Computed values

With r2SCAN+rVV10, we obtain for the reaction Cl(g) → Cl(surface) on bare Rh(111) following chlorine adsorption, 5.4 × 10¹⁴ cm⁻² Cl added (0.75 nm² surface cell) (remark: this method missed its lab check; r2SCAN+rVV10's magnetism here may be an artefact) a mean energy change of the reaction on going from zero to this coverage of -3.70 eV. With r2SCAN ΔSCF on r2SCAN+rVV10 geometries, we obtain for a Cl atom (in Cl5Si2; bonded to Si; Cl-Si 2.10 Å) of reacted Si2Cl6 (split into Cl5Si2 (on Ge) and Cl (on Si)) on Si0.5Ge0.5(100)-p(2×2) (clean, asymmetric-dimer model) (surface coverage 0.82 nm⁻²) (remark: not checked against measurements; one random arrangement of the alloy; other products may be lower) a Cl 2p3/2 binding energy shift relative to Cl bonded to Si in gas-phase Si2Cl6 of -1.24 eV, an initial-state contribution to the chlorine 2p3/2 chemical shift from chlorine bonded to silicon in Si2Cl6 vapour of 0.75 eV and a core-hole screening part of the Cl 2p3/2 CLS relative to Cl bonded to Si in an isolated Si2Cl6 molecule of -1.99 eV.